| compound | symmetry | system | theory | remark | log₁₀ of the thermal-equilibrium defect concentration per lattice site at 400 °C at exact stoichiometry | log10 of the equilibrium defect concentration per lattice site at 400 °C with 0.2 at.% excess Si | log10 of the equilibrium defect concentration per lattice site at 400 °C with 0.2 at.% excess Zr |
|---|---|---|---|---|---|---|---|
| dizirconium silicide | I4/mcm, tetragonal | Zrᵢ defect, in an open site, not as a dumbbell, lowest such form found | RPBE + dilute-defect thermodynamics with r2SCAN vibrations | not checked against measurements | -42.0 | -46.7 | -35.8 |